{"compound": "H in an interstitial site at the (110) twin boundary of MnP-structured NiSi", "system": "solute coverage of one atom per 0.68 nm²", "method": "RPBE", "remark": "not checked against measurements", "segregation energy at the most stable site, relative to an interstitial site in bulk NiSi (negative = favourable) [eV]": -0.06}
{"compound": "interstitial N at the coincidence interface of Pnma NiSi(010) with two sheets of graphene", "system": "one solute atom per 1.13 nm², matched at 4:21 surface cells, rotated by 12.6°, graphene strained by 2.4% and 1%", "method": "r2SCAN+rVV10", "remark": "not checked against measurements; an idealized interface, with no sites tried inside the graphene", "segregation energy at the most stable site, relative to an interstitial site in bulk NiSi (negative = favourable) [eV]": -3.02}